DFT results

compound  case  functional  remark  ground-state Bader charge of O [e]  Bader charge on O in the core-hole state, including the charge of the hole [e]
clean rutile TiO2(110)  surface O atom (bonded to Ti, and to Mo of the adsorbate; 0.7 Å above the adsorbate-free surface's top heavy atom) beside reacted MoF6 (split into F4MoO (with O from the slab, on O and Ti) and 2 × F (on Ti)), coverage 0.87 per nm²  r²SCAN on r²SCAN+rVV10 geometries  other products may be lower  -1.00  -0.67